First-principles data

Formula & System & Theory & Remark & Result \\
\hline
single Mo atom on suspended single-layer InSe with one V_Se in the top face & - & RPBE on r²SCAN+rVV10 geometries & the same calculation in r2SCAN+rVV10 missed its lab check; the highest hop lies on one face, not in the crossing & E$_{TS}$ (through-sheet penetration, free atom = 0) -0.89 eV; relative energy of the pass-through transition state (zero: adatom on pristine sheet) -0.27 eV \\
additional I adatom on Rh(111) already carrying 6.0 I atoms/nm² & slab cell with a surface area of 1.01 nm² & RPBE//rev-vdW-DF2 & the same calculation in rev-vdW-DF2 missed its lab check on clean surfaces & binding energy to the surface (negative if bound) -1.39 eV; coverage-induced change in adsorption energy from the clean surface (positive if weaker) 1.25 eV \\